Calculated properties

Calculations on SiPN3 (Cc) with DD-RSH-CAM yield an offset of the lowest direct gap above the band gap calculated with DD-RSH-CAM of 0.09 eV.
Calculations on Pd4BiSb12 (Im-3) with DFT-r2SCAN yield a calculated energy gap of 0.00 eV.
Calculations on ZrBi (#63) with DFT-PBE yield a shear modulus μ of 48 GPa and a Young's modulus (Y) of 122 GPa.
Calculations on LuMoO4(OH) (P21/c) (gap: HSE06, wavelength: 589, thickness: 500) with r2SCAN with independent particles and HSE06's gap yield a spread in the absorption edge across light polarizations of 0.16 eV, an absorption coefficient at 589 nm of 0.00 per μm, an independent-particle electronic dielectric constant of 4.16 and a constringence of 29.7.